Relaxed structures from a DFT study of Co on Nb's site at the 1/2⟨111⟩ edge dislocation in Nb (Im-3m)

They can include metastable forms and reference structures, such as a clean host or a free molecule. Learned potentials proposed many of the starting structures, and made any amorphous part.

The defect in the perfect supercell (CoNb215), relaxed in PBEsol with the first 40 atoms held:
216
Lattice="22.6749 0 0 11.3375 20.8283 4.0084 0 0 8.0168" pbc="T T T"
Nb 14.172 0 0
Nb 15.117 0 2.672
Nb 15.117 9.257 2.672
Nb 9.448 13.886 2.672
Nb 12.282 13.886 2.672
Nb 15.117 13.886 2.672
Nb 17.951 13.886 2.672
Nb 14.172 2.314 4.008
Nb 14.172 6.943 4.008
Nb 14.172 11.571 4.008
Nb 22.675 16.2 4.008
Nb 25.509 16.2 4.008
Nb 28.344 16.2 4.008
Nb 13.227 0 5.345
Nb 13.227 9.257 5.345
Nb 10.393 13.886 5.345
Nb 13.227 13.886 5.345
Nb 16.061 13.886 5.345
Nb 18.896 13.886 5.345
Nb 24.565 18.514 5.345
Nb 27.399 18.514 5.345
Nb 12.282 11.571 6.681
Nb 15.117 11.571 6.681
Nb 20.785 16.2 6.681
Nb 23.62 16.2 6.681
Nb 26.454 16.2 6.681
Nb 29.288 16.2 6.681
Nb 14.172 9.257 8.017
Nb 11.338 13.886 8.017
Nb 14.172 13.886 8.017
Nb 17.006 13.886 8.017
Nb 25.509 18.514 8.017
Nb 13.227 11.571 9.353
Nb 16.061 11.571 9.353
Nb 21.73 16.2 9.353
Nb 24.565 16.2 9.353
Nb 27.399 16.2 9.353
Nb 30.233 16.2 9.353
Nb 23.62 18.514 10.689
Nb 26.454 18.514 10.689
Nb 8.49 0.013 0.004
Nb 11.332 0.004 0.002
Nb 4.706 2.34 1.34
Nb 7.534 2.33 1.34
Nb 10.383 2.317 1.344
Nb 13.226 2.315 1.338
Nb 16.065 2.315 1.332
Nb 18.904 2.322 1.328
Nb 21.75 2.326 1.325
Nb 1.912 2.377 1.303
Nb 4.707 6.918 1.336
Nb 7.535 6.927 1.339
Nb 10.382 6.94 1.344
Nb 13.226 6.942 1.338
Nb 3.753 4.629 2.635
Nb 20.812 4.628 2.647
Nb 23.638 4.627 2.649
Nb 0.951 0.017 2.675
Nb 3.772 0.029 2.667
Nb 6.61 0.005 2.682
Nb 9.44 0.006 2.677
Nb 12.276 0.003 2.674
Nb 17.96 0.005 2.668
Nb 20.797 0.008 2.669
Nb 6.599 4.63 2.673
Nb 9.44 4.628 2.68
Nb 12.278 4.629 2.677
Nb 15.119 4.628 2.67
Nb 17.962 4.629 2.666
Nb 20.798 9.249 2.667
Nb 23.627 9.239 2.672
Nb 26.446 9.231 2.666
Nb 6.61 9.252 2.677
Nb 9.441 9.251 2.677
Nb 12.276 9.254 2.673
Nb 17.959 9.253 2.668
Nb 20.787 13.885 2.672
Nb 23.62 13.879 2.675
Nb 2.835 2.334 4.009
Nb 5.642 2.336 4.022
Nb 8.484 2.323 4.017
Nb 11.331 2.317 4.015
Nb 17.013 2.317 4.002
Nb 19.86 2.323 4
Nb 22.702 2.334 3.996
Nb 5.642 6.924 4.02
Nb 8.485 6.934 4.017
Nb 11.331 6.94 4.014
Nb 17.013 6.94 4.002
Nb 19.86 6.935 4
Nb 22.703 6.921 3.995
Nb 25.509 6.923 4.008
Nb 8.499 11.567 4.008
Nb 11.335 11.57 4.009
Nb 17.008 11.57 4.007
Nb 19.846 11.568 4.007
Nb 22.678 11.563 4.008
Nb 25.508 11.558 4.007
Nb 28.339 11.563 4.006
Nb 11.34 16.205 4.011
Nb 14.173 16.207 4.01
Nb 17.004 16.206 4.007
Nb 19.838 16.204 4.01
Nb 31.18 16.204 4.009
Nb 4.717 0.019 5.345
Nb 7.547 0.008 5.349
Nb 10.384 0.005 5.349
Nb 16.068 0.003 5.343
Nb 18.904 0.006 5.34
Nb 21.735 0.005 5.339
Nb 13.226 4.629 5.346
Nb 16.067 4.628 5.339
Nb 18.905 4.629 5.337
Nb 21.745 4.629 5.344
Nb 7.547 9.25 5.347
Nb 24.572 9.229 5.349
Nb 27.393 9.241 5.341
Nb 10.384 9.252 5.348
Nb 16.068 9.255 5.343
Nb 18.904 9.251 5.339
Nb 21.734 9.252 5.335
Nb 7.556 13.885 5.344
Nb 21.732 13.883 5.347
Nb 24.565 13.881 5.346
Nb 27.397 13.879 5.341
Nb 10.397 18.524 5.346
Nb 13.227 18.528 5.347
Nb 16.057 18.531 5.344
Nb 18.89 18.521 5.345
Nb 21.725 18.519 5.345
Nb 30.236 18.517 5.345
Nb 1.898 0.027 5.351
Nb 4.706 4.631 5.368
Nb 7.532 4.63 5.37
Nb 10.383 4.628 5.351
Nb 24.591 4.628 5.382
Nb 6.596 2.327 6.692
Nb 9.44 2.321 6.689
Nb 12.28 2.315 6.684
Nb 15.119 2.315 6.678
Nb 17.962 2.317 6.673
Nb 20.809 2.331 6.677
Nb 23.637 2.34 6.679
Nb 3.755 2.381 6.715
Nb 3.758 6.881 6.713
Nb 6.595 6.931 6.691
Nb 9.441 6.936 6.688
Nb 12.28 6.942 6.684
Nb 15.118 6.942 6.678
Nb 17.962 6.94 6.672
Nb 20.81 6.928 6.677
Nb 23.639 6.917 6.678
Nb 6.609 11.562 6.679
Nb 9.445 11.569 6.681
Nb 17.957 11.567 6.681
Nb 20.791 11.565 6.681
Nb 23.624 11.555 6.681
Nb 26.454 11.558 6.678
Nb 9.45 16.201 6.682
Nb 12.284 16.207 6.684
Nb 15.116 16.205 6.679
Nb 17.949 16.203 6.679
Nb 0.017 0.025 8.019
Nb 2.835 0.026 8.017
Nb 5.651 0.028 8.017
Nb 17.012 0.004 8.015
Nb 19.855 0.013 8.014
Co 2.834 4.628 8.017
Nb 5.598 4.627 8.027
Nb 8.493 4.629 8.028
Nb 11.333 4.629 8.022
Nb 14.172 4.628 8.017
Nb 17.011 4.628 8.011
Nb 19.851 4.628 8.005
Nb 22.746 4.63 8.007
Nb 5.652 9.232 8.014
Nb 8.49 9.245 8.02
Nb 19.854 9.245 8.012
Nb 22.694 9.23 8.017
Nb 25.509 9.231 8.016
Nb 11.332 9.253 8.019
Nb 17.012 9.253 8.015
Nb 8.501 13.882 8.017
Nb 19.843 13.881 8.015
Nb 22.677 13.88 8.019
Nb 25.508 13.879 8.015
Nb 28.341 13.881 8.014
Nb 11.343 18.523 8.018
Nb 14.173 18.528 8.018
Nb 17.003 18.523 8.017
Nb 19.835 18.518 8.018
Nb 22.673 18.515 8.018
Nb 28.346 18.516 8.016
Nb 31.183 18.519 8.018
Nb 16.065 6.942 9.349
Nb 18.904 6.936 9.345
Nb 21.748 6.931 9.341
Nb 24.589 6.877 9.318
Nb 7.554 11.566 9.351
Nb 10.389 11.567 9.353
Nb 18.901 11.568 9.351
Nb 21.737 11.56 9.353
Nb 24.564 11.557 9.354
Nb 27.395 11.556 9.351
Nb 10.395 16.204 9.355
Nb 13.229 16.205 9.356
Nb 16.061 16.207 9.35
Nb 18.894 16.201 9.353
Nb 26.452 13.881 10.686
Nb 29.286 13.882 10.687
Nb 12.286 18.53 10.691
Nb 15.118 18.529 10.688
Nb 17.945 18.526 10.69
Nb 20.781 18.518 10.691
Nb 29.293 18.519 10.689
Nb 32.128 18.52 10.691
